With PBEsol (partly with r2SCAN force constants) + T-matrix and Boltzmann transport, we obtain for Mo on In's site in bixbyite In2O3 (space group Ia-3) (C2-symmetric In site, charge +3, no free-carrier scattering, 1e20 defects/cm³) (remark: the same calculation in r2SCAN missed its lab check on dopants that give free carriers; the defect's scattering is probably a little low) a κ_lat at 300 K with boundary scattering (L = 20 nm) of 3.04 W/(m·K), a κ_lat at 300 K with boundary scattering (L = 100 nm) of 4.83 W/(m·K) and a κ_lat at 300 K with boundary scattering (L = 1000 nm) of 8.07 W/(m·K).

Calculations on Hf on Al's site in alpha-Al2O3 (space group R-3c) (charge +1, no free-carrier scattering, 1e20 defects/cm³) with r2SCAN + T-matrix and Boltzmann transport (remark: this method missed its lab check on dopants that give free carriers; the defect's scattering is probably a little low; may not be converged in the phonon mesh) yield an in-plane (⊥ c) lattice thermal conductivity at 300 K of 26.3 W/(m·K) and a κL ∥ c at 300 K of 27.1 W/(m·K).